Calculated properties

With optPBE-vdW, we obtain for orthorhombic aluminum niobate [#18] a lowest optical phonon at the zone centre (negative if imaginary) of 123.8 cm⁻¹. With MACE-MPA-0 (machine-learned potential), we obtain for tetragonal Al5Cr4Fe [#123] a lowest optical phonon at the zone centre (negative if imaginary) of 98.67 cm⁻¹. With MACE-MPA-0 (machine-learned potential), we obtain for TiCo2Sn [P4/mmm] (+1% biaxial strain in the (001) plane, other dimensions held) a lowest optical phonon at the zone centre (negative if imaginary) of 121.3 cm⁻¹. Calculations on NbAs6O12 [R-3] with SevenNet-l3i5 (machine-learned potential) yield a lowest optical phonon at the zone centre (negative if imaginary) of 46.48 cm⁻¹. With PET-OMAD-S (machine-learned potential), we obtain for cubic PbPt7 [#225] a lowest optical phonon at the zone centre (negative if imaginary) of 69.55 cm⁻¹. With PET-OMat-S (machine-learned potential), we obtain for MnCo2Pd9 [P4/mmm] a lowest optical phonon at the zone centre (negative if imaginary) of 73.30 cm⁻¹. Calculations on monoclinic CuGaHg2Se4 [#8] with PET-OMAD-S (machine-learned potential) yield a lowest optical phonon at the zone centre (negative if imaginary) of 14.39 cm⁻¹. With PET-MAD-S 1.6 (machine-learned potential), we obtain for monoclinic Al4Ga2InP10Sc3 [#5] a lowest optical phonon at the zone centre (negative if imaginary) of 49.73 cm⁻¹. Calculations on ZrTaSnTe6 [Cm] with rVV10 yield a lowest optical phonon at the zone centre (negative if imaginary) of 36.75 cm⁻¹. With CHGNet 0.3.0+D3(BJ) (machine-learned potential), we obtain for triclinic C12H11Cl3CoN6 [#2] (external pressure of 1 GPa) a lowest optical phonon at the zone centre (negative if imaginary) of 10.17 cm⁻¹. With hybrid DFT (HSE06), we obtain for cubic HfLiRhSn [#216] a lowest optical phonon at the zone centre (negative if imaginary) of 156.6 cm⁻¹. Calculations on TaGa2O4 [Imma] with CHGNet 0.3.0 (machine-learned potential) (remark: doubtful: it relaxed to a cell whose proportions differ from the given one's by over 8%) yield a lowest optical phonon at the zone centre (negative if imaginary) of -216.2 cm⁻¹. Calculations on Cs2AgGeBr5Cl [I4mm] with DFT-PBEsol yield a lowest optical phonon at the zone centre (negative if imaginary) of 30.48 cm⁻¹. Calculations on orthorhombic Ir2NiPt [#63] with DFT-PBEsol yield a lowest optical phonon at the zone centre (negative if imaginary) of 96.84 cm⁻¹. With DFT-PBEsol, we obtain for cubic Cu3Ti [#221] a lowest optical phonon at the zone centre (negative if imaginary) of 135.7 cm⁻¹. With PET-MAD-S 1.6 (machine-learned potential), we obtain for cubic F6NbPb [#225] a lowest optical phonon at the zone centre (negative if imaginary) of -52.42 cm⁻¹. Calculations on tetragonal Pt2Si2TiZr [#115] with SevenNet-l3i5 (machine-learned potential) yield a lowest optical phonon at the zone centre (negative if imaginary) of 68.32 cm⁻¹. With PET-MAD-S 1.6+D3(BJ) (machine-learned potential), we obtain for triclinic C28H30O2S2 [#2] (external pressure of 1 GPa) a lowest optical phonon at the zone centre (negative if imaginary) of 38.38 cm⁻¹. With optB88-vdW, we obtain for CSe2 [P42/mnm] (at 3 GPa) a lowest optical phonon at the zone centre (negative if imaginary) of 52.69 cm⁻¹. With DFT-PBEsol, we obtain for monoclinic Br2CaH4O2 [#12] a lowest optical phonon at the zone centre (negative if imaginary) of 27.73 cm⁻¹, a mean electronic relative permittivity of 2.549 and a long-wavelength refractive index (mean over directions) of 1.596. With Stillinger-Weber (force field), we obtain for trigonal Hg4SSe3 [#156] a lowest optical phonon at the zone centre (negative if imaginary) of 32.07 cm⁻¹. Calculations on Ta2MoSiC4 [P3m1] with MACE-MPA-0 (machine-learned potential) yield a lowest optical phonon at the zone centre (negative if imaginary) of 43.98 cm⁻¹. Calculations on tetragonal BaLaO5Ti2 [#123] with DFT-PBEsol yield a lowest optical phonon at the zone centre (negative if imaginary) of 92.96 cm⁻¹. Calculations on monoclinic S6Y5 [#12] with PET-OMat-S (machine-learned potential) yield a lowest optical phonon at the zone centre (negative if imaginary) of 110.2 cm⁻¹.